1. AgInS2 (Ama2): revTPSS (remark: doubtful: it includes the strain energy of another functional's geometry) E − E(I-42d ordering) 46.22 meV/atom
2. ZnSiP2 (Pmn2_1): PET-MAD-S 1.6 (machine-learned potential) E − E(I-42d ordering) 75.11 meV/atom
3. LiGaSe2 (Cm): PET-OMat-S+D3(BJ) (machine-learned potential) E − E(I-42d ordering) 96.64 meV/atom
4. AgGaS2 (Pmn2_1): PET-OMAD-S (machine-learned potential) E − E(I-42d ordering) 93.41 meV/atom
5. AgGaTe2 (Aem2): PET-OMat-S (machine-learned potential) E − E(I-42d ordering) 28.67 meV/atom
6. ZnSnP2 (Pmn21): PBEsol (remark: doubtful: it includes the strain energy of another functional's geometry) E − E(I-42d ordering) 50.26 meV/atom
7. CuGaS2 (Amm2): HSEsol (remark: doubtful: it includes the strain energy of another functional's geometry) E − E(I-42d ordering) 111.6 meV/atom